Simulation summary

Bi₂Sb₂STe₅ (R3m, No. 160) was studied in PET-OMat-S+D3(BJ) (machine-learned potential), where its bulk modulus equals 34 GPa.
Within r2SCAN meta-GGA, NiPbCl₆ (R-3, No. 148) is found to have a hole effective mass mh* harmonically averaged over directions of 1.430 mₑ, a Voigt–Reuss–Hill shear modulus of 11.95 GPa, an E_VRH of 31.47 GPa, an elastic stiffness constant C11 of 43.65 GPa and an elastic stiffness constant C12 of 15.94 GPa.
CsCu₂P (I4₁/amd, No. 141) (under 2 GPa pressure) was studied in GLLB-SC, where its me* equals 0.50 mₑ.
SnBrI (Pnma, No. 62) was studied in r2SCAN+rVV10, where its Voigt–Reuss–Hill shear modulus equals 9.41 GPa, its E_VRH equals 23.41 GPa and its Poisson's ratio (Voigt–Reuss–Hill average) equals 0.244.
Within GGA-PBEsol, CrPd₂PtNi₄ (P4/mmm, No. 123) (remark: not the ground state) is found to have a density of 11.78 g/cc, a mean nearest-neighbour (NN) spacing of 2.551 Å, a unit cell dimension a of 3.709 Å, a length of lattice vector c of 7.118 Å and an average Cr-site bond length (12 nearest neighbors) of 2.562 Å.
Within GGA-PBEsol, Co₂Ni₃ (I4/mmm, No. 139) (with the lattice vectors of Rh₂Ni₃) is found to have a DOS within ~0.2 eV of EF of 1.373 states/eV per atom, a magnetocrystalline anisotropy energy (MAE, easy axis positive) of -0.003 meV atom⁻¹, a K_MCA (> 0 for an easy axis) of -0.035 MJ/m³ and a μ_orb of the most magnetic element of 0.094 μ_B. Experimentally, unstrained Co0.4Ni0.6 (alloy, Fm-3m) has a magnetic anisotropy constant of -0.0074 MJ/m³ (293 K, K1; composition in %).
C₁₈H₁₉I₂FeN₆O₃S₂ (Cc, No. 9) was studied in r2SCAN+rVV10 (remark: without LO-TO splitting), where its maximum zone-center phonon frequency (no LO-TO splitting) equals 3652 cm^-1.
Within PET-OMat-S (machine-learned potential), Np₂Te₅ (P4₂/nmc, No. 137) is found to have a min. optical phonon freq. at Γ (imag. as negative) of 30.52 cm^-1.
Na₃MoO₄ (I-42m, No. 121) (with the lattice vectors of Na₃CrO₄) was studied in HSE06 hybrid DFT, where its maximum site-projected spin moment equals 0.741 μ_B.
Within r2SCAN meta-GGA, FeIr2Ga3 (P4/mmm) (on the lattice of FeCo2Ga3) (remark: doubtful: it relaxed to a cell whose proportions differ from the given one's by over 8%) is found to have a bulk modulus of 335 GPa.
Within SCAN, MoPt₃Cu₂ (P4/mmm, No. 123) is found to have a DOS within ~0.2 eV of EF of 0.545 states/eV per atom.
Mg₄TiSnO₈ (P-1, No. 2) was studied in PBEsol+U, where its calculated band gap equals 2.8 eV.
Within r2SCAN meta-GGA, YZn₂Al (Cmcm, No. 63) is found to have a calculated band gap of 0.0 eV.
Within HSE06+BSE, ilmenite-type MgGeO3 (R-3) (-0.5% uniaxial strain along [0001]) is found to have an index of refraction at 589 nm (excitons included) of 1.921. Experiment gives unstrained MgGeO3 (phase not stated) a refractive index of 1.759 (at 589 nm, greatest principal value).
Mn₃Co₂Ni₇ (Pmmm, No. 47) was studied in GGA-PBEsol, where its ΔHf equals 0.0 eV per atom.
Ca₂FeO₃Cl (P4/nmm, No. 129) ((001) plane strained biaxially by +2%) was studied in r2SCAN meta-GGA, where its unit cell dimension a equals 3.913 Å, its length of lattice vector c equals 13.43 Å, its density equals 3.546 g/cc, its mean nearest-neighbour (NN) spacing equals 2.185 Å, its smallest first-neighbour distance of oxygen equals 1.870 Å and its longest center-to-vertex distance in the O coordination polyhedron equals 1.982 Å. As measured, unstrained Ca2FeO3Cl (P4/nmm) has a = 3.839, c = 13.673 Å.
Sc₂Al₃SiGe (P-1, No. 2) (P-1 ordered phase, 0% dissimilar pairs) was studied in SevenNet-l3i5 (machine-learned potential), where its ΔHf equals -0.5 eV per atom.
Yb₂PdPtSb₂ (P-4m2, No. 115) was studied in SevenNet-l3i5 (machine-learned potential), where its atomic volume equals 24 A^3/atom.
MgZn₂Se₃ (I-4m2, No. 119) was studied in GGA-PBEsol, where its static k value equals 9.
Ti₂RuSi₂ (P4/mbm, No. 127) was studied in r2SCAN meta-GGA, where its ΔHf equals -0.8 eV per atom.
Ba₃ZrTi₂O₉ (Amm2, No. 38) (under 6 GPa pressure) was studied in r2SCAN meta-GGA (remark: doubtful), where its hole effective mass mh* harmonically averaged over directions equals 1.388 mₑ.
Within HSE06 hybrid DFT, LaAuO₃ (Ama2, No. 40) is found to have a calculated minimum direct band gap of 3.483 eV.
RuNiCuAl₂ (P3m1, No. 156) (under 3 GPa pressure) was studied in TM (remark: doubtful: the average over energy may be far from the value at the Fermi level itself, and can even change the other way), where its DOS within ~0.2 eV of EF equals 0.421 states/eV per atom.
strontium trisulfide (P-42₁m, No. 113) was studied in GGA-PBEsol, where its Debye temperature ΘD from the average sound velocity equals 342.1 K.